Al2O3/Si(001) stack, added P atom (bonded to 3 Si at 2.27 to 2.31 Å; 0.7 Å into the Si from the interface) at a Si dangling bond (backed by three Si) with P in place of the Si (charge 0; 0.7 Å into the Si from the interface) in a stack / r2SCAN ΔSCF on HSE06 geometries (remark: atoms' shifts narrowly missed their lab check; one small model of the interface) / core-level P 2p3/2 binding energy (from the valence band maximum of Si, calibrated to one measured line): 128.58 eV